DFT results

Compound	Symmetry	System	Method	Result
PbSe	-	two-dimensional structure	DFT-PBE	ionization energy 4.49 eV
Fe3Ni	Fm-3m	at 9 GPa	DFT-PBEsol	volume 10.7 Å³/atom